Calculated properties

We ran optB86b-vdW on Ca3Ni7SiGe in R3m (remark: doubtful: it includes the strain energy of another functional's geometry) and found that its energy of mixing from Ca3Ni7Si2 and Ca3Ni7Ge2 in the R-3m structure is 3.755 meV/atom.